Crystal	Space group	Case	Functional	Remark	Result
cubic Zn4SeS3	P-43m, #215	substitutional Sn on the S site (Sn(S)), an ordered alloy	r²SCAN	-	tin Bader net charge at a total defect charge of +4 1.04 e; tin Bader net charge at a total defect charge of +2 0.34 e; tin Bader net charge at a total defect charge of 0 -0.13 e; tin Bader net charge at a total defect charge of -1 -0.27 e; tin Bader net charge at a total defect charge of -2 -0.35 e
SnF4(001)	-	top Sn atom (originally bonded to 6 F) carrying 2 PEt3, 1.65 nm² cell	r2SCAN+rVV10	a state may be metastable	Bader charge of the Sn atom 2.19 e; total Bader charge of the ligands 1.08 e; outward displacement of the Sn atom 2.44 angstrom; bond length from the Sn atom to its nearest bonded surface atom 2.12 angstrom; number of bonds still linking the Sn atom to the surface 2
zircon (ZrSiO4)	-	substitutional Sn on the Si site (Sn(Si))	r²SCAN	this charge state isn't settled	tin Bader net charge at a total defect charge of +4 2.50 e; tin Bader net charge at a total defect charge of +3 2.52 e; tin Bader net charge at a total defect charge of 0 2.50 e; tin Bader net charge at a total defect charge of -2 1.47 e
bare InAs(110) surface	-	reaction Sn (adatom) + In (top layer) → Sn (top layer) + In (adatom) (incorporation of an adatom), 1.57 nm² cell	r2SCAN+rVV10	-	Bader charge of the Sn adatom 0.29 e; net Bader charge of the top-layer Sn atom 0.46 e
SnO2(110) (rutile, fluorinated, F coverage 9.3 nm⁻²)	-	top Sn atom (originally bonded to 5 O and 1 F) carrying 1 py (py = pyridine), 1.29 nm² cell	r2SCAN+rVV10	a state may be metastable; sensitive to the slab's thickness	Bader charge of the Sn atom 2.55 e; total Bader charge of the ligands 0.22 e; outward displacement of the Sn atom 0.14 angstrom; bond length from the Sn atom to its nearest bonded surface atom 2.01 angstrom; number of bonds still linking the Sn atom to the surface 5